{"compound": "ScIn₂AsS₃", "space_group": "No. 8", "method": "PBEsol", "Hill shear modulus [GPa]": 9.87, "aggregate Young's modulus Y (VRH) [GPa]": 25.75, "highest Γ-point phonon frequency of the simulation cell [cm⁻¹]": 400.8, "Poisson's ratio from the Hill-averaged bulk and shear moduli": 0.304, "longitudinal acoustic velocity (polycrystalline average) [km s⁻¹]": 3.047, "aggregate shear-wave velocity VS [km s⁻¹]": 1.617}
{"compound": "Y3Sc2InN6", "space_group": "C2/m", "system": "+3.6% uniaxial strain along [010], other dimensions held", "method": "r2SCAN", "remark": "without LO-TO splitting", "highest-frequency Γ mode without LO–TO splitting [cm⁻¹]": 600}
{"compound": "Sc2SbBi", "space_group": "P63/mmc", "system": "at 1.5 GPa", "method": "r2SCAN", "remark": "without LO-TO splitting", "highest-frequency Γ mode without LO–TO splitting [cm⁻¹]": 259}
{"compound": "Pt₅W", "space_group": "No. 155", "method": "SevenNet-0 (machine-learned potential)", "compression modulus [GPa]": 267}
{"compound": "InScKCsCl₆", "space_group": "No. 146", "method": "PET-MAD-S 1.6 (machine-learned potential)", "formation enthalpy [eV/atom]": -2.12}
{"compound": "HfZnN₂", "space_group": "No. 166", "method": "r2SCAN", "remark": "doubtful", "electron effective mass m* [m0]": 0.51}
{"compound": "MgNi4Sb", "space_group": "F-43m", "method": "LDA", "formation enthalpy [eV/atom]": -0.16}
{"compound": "Rb₃BAs₂", "space_group": "No. 15", "system": "under +3.6% shear between [001] and [010]", "method": "HSE06", "calculated direct gap Eg,dir [eV]": 2.382}
{"compound": "GaInB₂N₄", "space_group": "No. 160", "method": "PBEsol", "remark": "doubtful", "static k value": 15.6}
{"compound": "CuLaAl", "space_group": "No. 129", "method": "optB88-vdW", "formation enthalpy [eV/atom]": -0.36}
{"compound": "In2Se", "space_group": "P-3m1", "method": "PBEsol", "remark": "without LO-TO splitting", "highest-frequency Γ mode without LO–TO splitting [cm⁻¹]": 126}
{"compound": "Al₂GaInP₄", "space_group": "No. 111", "system": "+0.8% strain applied along the [001] axis", "method": "PBEsol", "volume per atom [Å^3/atom]": 21.6}